Simulation summary

transition-state theory with Eckart tunneling on PW6B95-D3(BJ)//ωB97X-D3(BJ) gives the gas-phase reaction Al(CH3)3 + Si(OH)(NH2)3 → Al(OSi(NH2)3)(CH3)2 + CH4 (second reactant: a molecular model of a silanol on nitride; surface modeled: silicon nitride) (remark: not checked against measurements; overstated, as the saddle lies below the reactants) a common logarithm of the high-pressure limiting rate coefficient in cm³ molecule⁻¹ s⁻¹ at 100 °C of -11.4, a common logarithm of the high-pressure limiting rate coefficient in cm³ molecule⁻¹ s⁻¹ at 200 °C of -12.2, a common logarithm of the high-pressure limiting rate coefficient in cm³ molecule⁻¹ s⁻¹ at 300 °C of -12.8 and a common logarithm of the high-pressure limiting rate coefficient in cm³ molecule⁻¹ s⁻¹ at 400 °C of -13.1.
transition-state theory with Eckart tunneling on ωB97M-V//ωB97X-D3(BJ) gives the gas-phase reaction Si(CH3)3(NHSi(CH3)3) + cyclo[CH2SiH2CH2SiH2] → Si(CH3)3(CH2SiH2CH2SiH2NHSi(CH3)3) (second reactant: a molecular model of a carbosilane ring of two Si; surface modeled: a low-k organosilicate) (remark: not checked against measurements) a common logarithm of the high-pressure limiting rate coefficient in cm³ molecule⁻¹ s⁻¹ at 100 °C of -39.8, a common logarithm of the high-pressure limiting rate coefficient in cm³ molecule⁻¹ s⁻¹ at 200 °C of -35.0, a common logarithm of the high-pressure limiting rate coefficient in cm³ molecule⁻¹ s⁻¹ at 300 °C of -31.8 and a common logarithm of the high-pressure limiting rate coefficient in cm³ molecule⁻¹ s⁻¹ at 400 °C of -29.6.
transition-state theory with Eckart tunneling on ωB97M-V//ωB97X-D3(BJ) gives the gas-phase silylation Ru(CH3)Cp(CO)2 + SiH4 → Ru(SiH3)Cp(CO)2 + CH4 (remark: not checked against measurements; part of the path wasn't followed, so the barrier may be higher) a common logarithm of the high-pressure limiting rate coefficient in cm³ molecule⁻¹ s⁻¹ at 100 °C of -35.2, a common logarithm of the high-pressure limiting rate coefficient in cm³ molecule⁻¹ s⁻¹ at 200 °C of -30.5, a common logarithm of the high-pressure limiting rate coefficient in cm³ molecule⁻¹ s⁻¹ at 300 °C of -27.4 and a common logarithm of the high-pressure limiting rate coefficient in cm³ molecule⁻¹ s⁻¹ at 400 °C of -25.1.
transition-state theory with Eckart tunneling on CCSD(T)//ωB97X-D3(BJ) predicts that the ligand-exchange pathway from InCl$_3$ + Si$_2$H$_6$ to InHCl$_2$ + SiH$_3$SiH$_2$Cl in the gas phase (remark: not checked against measurements; its basis overbinds saddles with such heavy atoms, so the barrier is probably too low) has a common logarithm of the high-pressure limiting rate coefficient in cm³ molecule⁻¹ s⁻¹ at 100 °C of -24.0, a common logarithm of the high-pressure limiting rate coefficient in cm³ molecule⁻¹ s⁻¹ at 200 °C of -21.9, a common logarithm of the high-pressure limiting rate coefficient in cm³ molecule⁻¹ s⁻¹ at 300 °C of -20.5 and a common logarithm of the high-pressure limiting rate coefficient in cm³ molecule⁻¹ s⁻¹ at 400 °C of -19.5.